Within DFT (r2SCAN), B3AsO6 (C2) is found to have a me* at 12° from c of 0.84 m_e, an electron effective mass m* along a direction tilted 12° from the reciprocal axis a* of 1.5 m_e and an effective mass of electrons along the crystallographic b axis of 3.3 m_e.
Ca2Mn2P2N (C2/m) was studied in DFT (r2SCAN), where its d ln μ/d ln V of the magnetic moment μ equals 0.88 and its bulk modulus under hydrostatic loading equals 70.2 GPa.